| formula | space group | system | method | remark | result |
|---|---|---|---|---|---|
| borophosphosilicate glass with three B and two P to 14 Si (modelled as Si28B6P4O75) | - | reaction P=O + H2O → P(OH)-OH of one molecule with one P=O bond, at one 1.45 Å bond picked as typical, with the attacked P bonded to O at 1.45, O at 1.57, O at 1.57 and O at 1.58 Å, and the double bond's O to P at 1.45 Å, the 2nd of 2 such | r²SCAN on r²SCAN+rVV10 geometries | barely checked against measurements; the glass is a bond-switching model; probably about 0.2 eV too low, to judge by coupled cluster on molecules | transition-state energy (relative to the free gas and the empty glass) 1.07 eV; activation barrier (from the molecule's lowest state beside the bond) 1.70 eV |
| Co | P63/mmc | free-standing 1.06 nm thick (10-10) film, 10 atomic layers, both faces Co-terminated and cut 0.71 Å above the next layer | r²SCAN on rescaled PBEsol geometries | - | largest atomic magnetic moment 1.97 μB; lowest atomic magnetic moment (negative if opposed to the largest) 1.80 μB; net sum of the atomic magnetic moments (per 10-atom cell) 18.48 μB |